[HSE] Cd2Al8As7PS2 [Pm] (remark: doubtful: it includes the strain energy of another functional's geometry): energy relative to the composition-weighted average of CdAl4P4S and CdAl4As4S in their R3m forms = 1.471 meV/atom